Computed values

Formula; Symmetry; System; Method; Calculated E_gap [eV]
Cr2CdC; R3m, #160; using the Cr2AlC cell parameters; HISS; 0.00
Pb2STe; C2/m, #12; -; HSE06; 0.99
InGaSSe; P6_3mc, #186; -; rev-vdW-DF2; 0.48
Cd2LaNi; Cmcm; -; r2SCAN; 0.00
PbCd2STe2; Imm2, #44; -; GW (G₀W₀@r²SCAN); 1.76
Li2GeF6 (lithium hexafluorogermanate); R3, #146; -; PBEsol+D3; 5.83
SrMg2SnGe; I4mm, #107; -; r2SCAN; 0.00
LiLa2AgO2S2; P-4m2, #115; -; HSE12s; 3.45